[MACE-MPA-0+D3(BJ) (machine-learned potential)] BiTe₂ (space group C2/m, monoclinic), two-dimensional structure, 2 layers thick: cleaving energy = 0.7 J/m2
[HSE06+D3] Hf3TiS4Se4 (space group Cm), sheet, 1 layer: cleaving energy = 0.2 J/m2
[r²SCAN+D3(BJ)] GaIn₃Se₂S₂ (space group Pm, monoclinic), two-dimensional structure, 2 layers thick: cleaving energy = 0.3 J/m2
[rVV10] PtSnTiS₆ (space group Cm, monoclinic), two-dimensional structure, 2 layers thick: cleaving energy = 0.4 J/m2
[r²SCAN+D3(BJ)] Ga₄Se₃S (space group Cm, monoclinic), two-dimensional structure, 2 layers thick: cleaving energy = 0.3 J/m2
[HSE06+D3] ReSTe (space group P-1, triclinic), two-dimensional structure, 3 layers thick: cleaving energy = 0.3 J/m2
[r²SCAN+D3(BJ)] W₂S₃Se (space group Pc, monoclinic), two-dimensional structure, 2 layers thick: cleaving energy = 0.5 J/m2
[r²SCAN+D3(BJ)] Pt₂SnS₂Se₄ (space group C2/m, monoclinic), two-dimensional structure, 2 layers thick: cleaving energy = 0.4 J/m2